DFT-LDA run on Sc2BiS [R-3m] finished: elastic Debye temperature = 314.8 K
DFT-LDA run on tetragonal PdCu₂Ag [No. 123] finished: elastic Debye temperature = 312.8 K
r2SCAN meta-GGA run on triclinic CsGaBr₆ [No. 1] finished: elastic Debye temperature = 79.20 K
r2SCAN meta-GGA run on monoclinic ordered La₄BiTe₂Se₀.₅S₀.₅ [No. 12] finished: elastic Debye temperature = 220.5 K
PET-OMat-S (machine-learned potential) run on orthorhombic WCrPt₆ [No. 25] finished: elastic Debye temperature = 275.4 K
HSE06 hybrid DFT run on orthorhombic Pt₃Cu₃Ga₂ [No. 47], on the lattice of Ag3Cu3Ga2 finished: elastic Debye temperature = 237.9 K
r2SCAN meta-GGA run on orthorhombic K₂LiBi [No. 63] finished: elastic Debye temperature = 158.9 K
DFT (PBEsol) run on orthorhombic RuPt₄NiGe₄ [No. 38] finished: elastic Debye temperature = 279.2 K
DFT (PBEsol) run on K2TlBr3 [Immm] finished: elastic Debye temperature = 139.7 K
DFT (PBEsol) run on tetragonal WMo₂Ni [No. 123] finished: elastic Debye temperature = 360.1 K
DFT (PBEsol) run on Sr2Ca3Ir2 [C2/m] finished: elastic Debye temperature = 199.3 K
r2SCAN meta-GGA run on LiGeBiTe3 [P3m1] finished: elastic Debye temperature = 154.5 K